## HfO₂(1̄11) (monoclinic, fluorinated, 18.3 F/nm²), recoil ejection of HfF from the surface, outward-normal kick to HfF (4× Hf-O, 4× Hf-F surface bonds, Hf at −2.02 Å relative to the highest atom), 1.31 nm² cell area, 0 K, one trajectory, 12.42 eV recoil, fragment comprising the kicked atoms and ligands that remained bound to them, less any that dissociated
r²SCAN molecular dynamics results
remark: may be off, as the trajectory didn't conserve energy well
drag-back force on the escaping fragment at 15.71 fs: 3.22 eV/Å
drag-back force on the escaping fragment at 32.27 fs: 2.42 eV/Å
drag-back force on the escaping fragment at 47.99 fs: 2.44 eV/Å
drag-back force on the escaping fragment at 67.23 fs: 3.09 eV/Å
drag-back force on the escaping fragment at 85.19 fs: 4.52 eV/Å
drag-back force on the escaping fragment at 109.19 fs: 2.06 eV/Å

## initially clean Al(110) surface with Br at a coverage of 1.1 × 10¹⁴ cm⁻², recoil ejection of Br from the surface, kick along the outward normal to the Br atom, which has 1 Br-Al bond to the surface and is outermost, 0.90 nm² cell at 0 K, one trajectory after a recoil of 3.392 eV, the departing fragment being the kicked atoms with any ligands that hung on them, less any that have broken away
r²SCAN molecular dynamics results
drag-back force on the escaping fragment at 21.43 fs: 1.80 eV/Å
drag-back force on the escaping fragment at 40.32 fs: 1.80 eV/Å
drag-back force on the escaping fragment at 67.59 fs: 1.87 eV/Å
drag-back force on the escaping fragment at 121.31 fs: -3.09 eV/Å
drag-back force on the escaping fragment at 156.3 fs: 1.55 eV/Å
drag-back force on the escaping fragment at 210.84 fs: 1.88 eV/Å